When a single H trapped at an O vacancy in amorphous In–Si–O with an In:Si cation ratio of 14:1 (charge state 0, H bonded to two In atoms (1.86 and 2.13 Å), closest O 2.59 Å away from H) is calculated with DFT (r2SCAN) (remark: a learned potential made the glass), the Bader charge of H is -0.44 e.